TaNb5C2N4 (C2/m), +1.6% equibiaxial strain in (010) by PBE -> DOS within ~0.4 eV of E_F 0.390 states/eV per atom, elastic strain energy 9.158 meV atom⁻¹, mean in-plane stress σ_∥ (positive = tensile) 8.190 GPa
TaTi3Si4 (Pm) by PET-OMAD-S (machine-learned potential) -> lowest Γ-point phonon frequency excluding acoustic modes (imaginary reported as negative) 137.5 cm⁻¹
TiSi (Cmmm), +4.5% biaxial strain in the (001) plane by r²SCAN -> mean atomic volume 15 Å³/atom
cuprite cuprous oxide by LDA (remark: doubtful) -> polycrystalline shear wave velocity 0.839 km/s, Debye temperature derived from elastic moduli 124.2 K; vs experiment: Debye temperature 188 K